DFT results

PET-OMat-S (machine-learned potential) predicts that InB3N4 (P-4m2) has a V/N of 7.9 Å³ per atom.